Computed values

Compound & Symmetry & System & Functional & Result \\
\hline
Pd$_8$Sn$_3$Pb & Pm, monoclinic & -1% [100] uniaxial strain & PBEsol & density of states within about 0.4 eV of the Fermi level 0.373 states/eV per atom; energy relative to the unstrained cell 0.495 meV/atom; uniaxial stress, positive in tension -1.083 GPa \\
GeSi$_3$C$_3$ & R3m, rhombohedral & at 5 gigapascals & r2SCAN & density of states within about 0.4 eV of the Fermi level 0.173 states/eV per atom \\